First-principles data

Task: estimate the PBEsol result for tetragonal Au2AgSb (P4/mmm, tetragonal).
Answer: volume 21.0 Å³/atom

Task: estimate the PET-OMat-S (machine-learned potential) result for NbMo3 (Immm).
Answer: lowest optical phonon frequency at Γ (imaginary shown as negative) 105.9 cm-1

Task: estimate the HSE03 result for orthorhombic Sr2LiAgIn4Sn2 (Amm2, orthorhombic).
Answer: calculated VBM–CBM gap 0.00 eV

Q: What does r²SCAN give for MgZn7S8 (I-42m)?
A: The average electron effective mass is 0.21 m_0.

Task: estimate the PBEsol result for cubic Y6Ga2N (Fm-3m, cubic).
Answer: volume 23.1 Å³/atom

Task: estimate the PBEsol result for tetragonal TaAs (I4_1md, tetragonal) (-2% uniaxial strain along [100]).
Answer: volume 16.9 Å³/atom

Task: estimate the HSE06 result for tetragonal K5AgO2Se (P4/mmm, tetragonal).
Answer: calculated min. direct gap 2.836 eV, directional harmonic mean hole mass ⟨1/mh*⟩⁻¹ 1.961 m_0, G_Hill 11.56 GPa, Hill Young's modulus EH 30.10 GPa, single-crystal elastic constant C11 46.28 GPa and single-crystal elastic constant C12 8.33 GPa

Q: What does vdW-DF-C09 give for L12 VRh3 (-1.6% biaxial strain in the (001) plane)?
A: The mean carrier speed at the Fermi energy is 4.914 10⁵ m/s, the ΔE vs. the undeformed cell is 10.66 meV/atom and the average in-plane normal stress (+ tensile, − compressive) is -8.378 GPa.

Task: estimate the MS1 result for tetragonal Co4Ni4N (I4/mmm, tetragonal) (+1.2% uniaxial strain along [001]).
Answer: average DOS within approximately ±0.2 eV of the Fermi level 0.610 states/eV per atom, spin polarization near the Fermi level -51.71 % and largest single-site spin moment (m_max) 1.699 Bohr magnetons

Task: estimate the TASK result for MgSiO3 post-perovskite (Cmcm) (at 4.5 GPa).
Answer: reflectance at 589 nm 6.091 %, refractive index at 589 nm 1.655, Im(ñ) at 589 nm 0.000, refractive index at 193 nm 1.756 and Im(ñ) at 193 nm 0.000
As measured, MgSiO3 (clinoenstatite) at ambient pressure has a refractive index of 1.66 (at 589 nm, single listed index).

Task: estimate the r²SCAN result for orthorhombic LuVPO (Pmma, orthorhombic) (on the lattice of LuVAsO).
Answer: mean nearest-neighbor separation 2.256 Å and average distance from the P site to its 7 nearest neighbors 2.847 Å

Task: estimate the LDA result for HgBe3S3Te (R3m) (remark: doubtful: it includes the strain energy of another functional's geometry).
Answer: ΔHf -0.75 eV/atom

Q: What does HSE06+BSE give for trigonal LaLuCu2O4 (P-3m1, trigonal) (remark: doubtful)?
A: The binding energy of the first direct exciton is 0.923 eV, the photon energy of the first optically allowed exciton resonance is 3.509 eV and the RI at 589 nm (incl. excitons) is 2.307.

Task: estimate the vdW-DF2 result for orthorhombic Sr4AuCd3 (Pmm2, orthorhombic).
Answer: ΔHf -0.57 eV/atom

Q: What does RPA@r2SCAN give for trigonal Sc2ZnGeO5 (P3m1, trigonal)?
A: The ΔHf is -2.47 eV/atom.

Task: estimate the TM result for orthorhombic PtNi2Cu3 (Amm2, orthorhombic) (remark: doubtful: it includes the strain energy of another functional's geometry).
Answer: ΔHf -0.02 eV/atom

Q: What does r²SCAN give for tetragonal PbSn2Mg2Te5 (I4mm, tetragonal) (+3% uniaxial strain along [110])?
A: The volume is 31.5 Å³/atom.

Task: estimate the PBEsol result for ScTi3N4 (P63/mmc) (on the lattice of YTi3N4).
Answer: calculated VBM–CBM gap 0.00 eV

Task: estimate the r²SCAN result for monoclinic Cr3Hf2Ta3C8 (P2/m, monoclinic) (+3% uniaxial strain along [001]) (remark: doubtful).
Answer: average DOS within approximately ±0.4 eV of the Fermi level 0.342 states/eV per atom, spin polarization near the Fermi level 6.17 % and largest single-site spin moment (m_max) 2.254 Bohr magnetons

Q: What does LDA give for S (C2/c)?
A: The calculated VBM–CBM gap is 1.93 eV.
In the lab, S (orthorhombic, Fddd) shows a band gap of 2.6 eV.

Q: What does PBEsol give for Ni4HfSi3 (Cmm2)?
A: The volume is 12.7 Å³/atom.

Q: What does r²SCAN give for triclinic Zn2SnGeP4 (P1, triclinic)?
A: The volume is 21.2 Å³/atom.

Q: What does HSE06+D3 give for triclinic C30H36Br2N2O4 (P-1, triclinic)?
A: The calculated min. direct gap is 2.694 eV.

Q: What does OFR2 give for UIr3B2 (P6/mmm)?
A: The net magnetic moment μ is 0.33 Bohr magnetons per atom.